* HfZr₂N₃ (space group P3̄m1, trigonal), (101̄0) face, t_film = 8.3 Å: GGA-PBEsol surface energy 2.84 J/m2
* Cu₄Al₃ (space group R3̄m, rhombohedral), (112̄0) face, t_film = 5.4 Å: PET-OMat-S (machine-learned potential) surface energy 1.19 J/m2
* AgAlSb₄O₁₂ (space group P2/m, monoclinic), neutral Fᵢ defect, 36 atoms per supercell: GGA-PBE density of states within about 0.4 eV of the Fermi level 0.143 states/eV per atom
* YScInN3 (space group Imm2), (010) surface, 4.7 Å film: r2SCAN+D3(BJ)-ATM calculated band gap 1.78 eV
* HfPtGe₂ (space group Pmn2₁, orthorhombic), (100) face, t_film = 5.8 Å: rev-vdW-DF2 (remark: doubtful) density of states within about 0.2 eV of the Fermi level 0.299 states/eV per atom
* WNbS₂Se₂ (space group P6̄m2, hexagonal), neutral Nb_W defect, 24 atoms per supercell: PBE+D3(BJ) density of states within about 0.4 eV of the Fermi level 0.495 states/eV per atom
* Hf₄CN₃ (space group C2/m, monoclinic): SCAN density of states within about 0.4 eV of the Fermi level 0.251 states/eV per atom
* Mg₄Se₃Te (space group Cm, monoclinic): SCAN calculated widest gap near the Fermi level 2.579 eV, calculated gap between filled and empty levels 2.579 eV
* CdZnS₂ (space group P3m1, trigonal), I_S defect (next to 1 Cd and 3 Zn), 5.56% I doping: GGA-PBEsol lattice constant a 3.995 Å, lattice constant c 6.582 Å, mean distance from the doped site to its 4 nearest neighbours 2.859 Å, change in volume per atom 3.716 %
* hexagonal molybdenum monophosphide, (112̄0) face, t_film = 8.1 Å: rev-vdW-DF2 work function 4.88 eV
* Ga2TiO5 (space group C2/c), neutral O vacancy (site 3 of 3), 32-atom cell, from the pure elements: GGA-PBE formation energy 4.76 eV
* MgZnO₂ (space group C2/m, monoclinic), N_O defect (next to 3 Mg and 3 Zn), on 1 of 16 sublattice sites: DFT-LDA (remark: doubtful: it includes the strain energy of another functional's geometry) substitution energy 4.87 eV
* wurtzite aluminium nitride, (112̄0) face, t_film = 6.3 Å: GGA-PBEsol (remark: doubtful: it includes the strain energy of another functional's geometry) surface energy 2.37 J/m2
* CuAlGe₂P₄ (space group I4̄, tetragonal), neutral Cu_Ge defect (site 1 of 2), 32-atom cell, chemical potentials of the pure elements: GGA-PBE formation energy 1.27 eV
* Ta2O5 (space group Cmmm), (100) surface, 7.7 Å film: GGA-PBE calculated band gap 2.61 eV [expt.: bulk Ta2O5 (phase not stated): band gap = 3.9 eV]
* InCu₃O₂ (space group R3̄m, rhombohedral), (0001) face, t_film = 6.5 Å: GGA-PBEsol surface energy 0.11 J/m2
* Mg₂AlIn₃S₈ (space group R3̄m, rhombohedral): PET-OMAD-S (machine-learned potential) formation energy -0.94 eV/atom
* HfZrC₂ (space group P4/mmm, tetragonal), neutral Vac_Zr defect, 32 atoms per supercell: GGA-PBE mean outward shift of the defect site's first shell of neighbours 0.090 Å, largest shift of a host atom 0.093 Å
* WMoS₂Se₂ (space group Cm, monoclinic): DFT-LDA electron effective mass 0.57 m_e
* L12 PdCu3 (space group Pm-3m), (111) surface, 4.3 Å film: GGA-PBE mean distance to the nearest neighbour 2.588 Å, distance between the film's outermost nuclei 2.111 Å, shortest distance between two atoms 2.579 Å
* InGaN₂ (space group P4̄m2, tetragonal), neutral In_Ga defect, 32 atoms per supercell: GGA-PBE mean outward shift of the defect site's first shell of neighbours 0.161 Å, largest shift of a host atom 0.161 Å
* alpha-LiH₂N (space group I4̄, tetragonal), neutral Vac_Li defect (4-fold site), 32-atom cell, chemical potentials of the pure elements: r2SCAN+D3(BJ) (remark: doubtful: it includes the strain energy of another functional's geometry) formation energy 4.03 eV
* TiNbSi4 (space group F222), (110) surface, 6.2 Å film: r²SCAN surface energy 2.49 J/m2
* Se₅S₄ (space group P1, triclinic): PBE+D3(BJ) (remark: doubtful: the cell and its end members may not have kept one structure) energy of mixing from Se and S in the P3121 structure 32.80 meV/atom
* Hf₃ZrC₂N₂ (space group Pmm2, orthorhombic), neutral Vac_Hf defect (site 2 of 3), 32 atoms per supercell: r²SCAN mean outward shift of the defect site's first shell of neighbours 0.118 Å, largest shift of a host atom 0.133 Å
* Bi₄SeTe₅, nanosheet: GGA-PBE electron affinity 4.44 eV
* ScAlN₂ (space group P4/mmm, tetragonal), (110) face, t_film = 6.5 Å: PET-MAD-S 1.6 (machine-learned potential) surface energy 1.28 J/m2
* CoNiGeSi (space group Pmn2₁, orthorhombic), (010) face, t_film = 10.5 Å: r²SCAN density of states within about 0.2 eV of the Fermi level 0.655 states/eV per atom
* As2Se3 (space group R-3m), sheet, 1 layer: r2SCAN+rVV10 electron affinity 4.52 eV
* wurtzite zinc monoselenide (space group P6₃mc, hexagonal), Sb_Se defect, +0.75% (0001) epitaxial strain, dopant fraction 1/18: HSE calculated gap between filled and empty levels 0.239 eV
* LuGa₃ (space group Pm3̄m, cubic), (111) face, t_film = 12.2 Å: GGA-PBE density of states within about 0.2 eV of the Fermi level 0.400 states/eV per atom
* hcp iridium, neutral Irᵢ defect, 36-atom cell, chemical potentials of the pure elements: MACE-MPA-0 (machine-learned potential) formation energy 8.68 eV